First-principles data

rutile tin dioxide, Ca dopant on a Sn site, charge +1, spin 3/2, about Cs symmetry, nucleus: Sn with 6 O at 2.00 to 2.13 Å, 2.13 Å from the atom with the most spin
functional: HSE
remark: the ground state is unsure; the isotropic part lacks core polarization
Fermi contact term of the ¹¹⁹Sn hyperfine interaction: 48.1 MHz
A<sub>dip</sub>(¹¹⁹Sn) (A∥ = A<sub>iso</sub> + 2A_dip): 1.63 MHz